Calculated properties

Within dielectric-dependent range-separated hybrid r2SCAN, a single Au atom adsorbed on a suspended 2H-WS2 monolayer (remark: such values missed their lab check) is found to have a (+1/0) level relative to the valence band maximum of 0.73 eV, a (+1/0) level's depth below the conduction band minimum of 2.19 eV, a defect level ε(+1/0) with respect to the vacuum level of -5.70 eV, a (0/-1) level relative to the valence band maximum of 2.53 eV, a (0/-1) level's depth below the conduction band minimum of 0.40 eV and a defect level ε(0/-1) with respect to the vacuum level of -3.90 eV.

CHCHCHCHCH* → CHCHCHCCH* + H* on Co/Si-terminated CoSi(100) was studied in rev-vdW-DF2, where its breaking C-H bond distance at the TS equals 1.64 angstrom, its imaginary frequency of the transition state (magnitude, rigid slab) equals 792 cm-1, its total net Bader charge of the adsorbed species in the TS geometry equals -1.91 e and its ΔZPE‡ (forward) equals -0.15 eV.

Within rev-vdW-DF2, the bond-breaking step MoOCl4* → MoOCl3* + Cl* on oxygen-precovered molybdenum (110), 10.7 O nm⁻² (surface cell area 1.12 nm²) (remark: this method missed its lab check on clean surfaces' barriers; the layer has a lower arrangement that the search missed; the barrier may be far too high, as the path may not begin at the reactant's lowest pose; the layer rearranges into a higher form than its reference, and a lower one may exist; a lower path, on which other bonds change too, may exist) is found to have an E_TS relative to the gas-phase reactant of -2.50 eV.

Co_Si in nickel monosilicide (space group Pnma, No. 62) (element-rich limits at μ_i = μ_i(pure element) or where a vacancy formation energy reaches zero, other compounds neglected) was studied in RPBE on r2SCAN geometries (remark: not checked against measurements), where its Co impurity formation energy in the Ni-rich limit, referenced to bulk Co equals 0.69 eV and its Co impurity formation energy in the Si-rich limit, referenced to bulk Co equals 1.61 eV.

the gas-phase dissociative electron attachment e⁻ + RhOI → RhO⁻ + I was studied in CCSD(T)//ωB97X-D3(BJ) (remark: not checked against measurements; some of this molecule's thresholds have a large triples correction; spin-contaminated), where its minimum energy thermochemically required for the reaction at 0 K equals 0.76 eV.

Within HSE06 hybrid DFT, the C_O–Ge_Si pair in alpha-quartz silica (space group P3221, No. 154) (charge -1, spin 1/2, about C1 symmetry, nucleus: O with 1 Si at 1.60 Å and 1 Ge at 1.78 Å, 2.93 Å from the atom with the most spin) is found to have a smallest-magnitude principal value of the ¹⁷O hyperfine tensor of -0.31 MHz, a principal component of A(¹⁷O) with the second-largest magnitude of -0.76 MHz, a ¹⁷O principal hyperfine coupling constant (largest in magnitude) of -7.68 MHz and a core spin-polarisation contribution to A_iso(¹⁷O) of 1.48 MHz.

Within PBE0-D3(BJ), gaseous SiF3(NC4H8) (NC4H8: pyrrolidino) is found to have a central-atom-to-ligand Si-F distance of 1.581 angstrom, a central-atom-to-ligand Si-N distance of 1.667 angstrom, an IAO atomic charge at the Si centre of 1.99 e and a q_Bader(Si), central atom of 3.29 e.

Within HSE06 hybrid DFT, Sr_Ge in zinc-blende GeSi (Δμ_i = 0 for all elements, relative to the elemental phases) (remark: not converged with the cell's size; not checked against measurements) is found to have an energy of defect formation with the Fermi level at the gap centre of 3.41 eV, a favoured charge state with the Fermi energy at the middle of the band gap of -1 e, a formation energy E_f of the defect with charge 0 for a Fermi level at the top of the valence band of 3.52 eV, a formation energy E_f of the defect with charge -1 for a Fermi level at the top of the valence band of 3.96 eV and a formation energy E_f of the defect with charge -2 for a Fermi level at the top of the valence band of 4.76 eV.